Computed values

[DFT (r2SCAN)] alpha-quartz SiO₂, complex of a carbon dopant on a silicon site and a nitrogen dopant on an oxygen site, charge -1, C1 symmetry, atom: the defect's N, with 1 C and 1 Si as neighbours (remark: the structure may be metastable in r2SCAN): bond angle C-N-Si = 140 degrees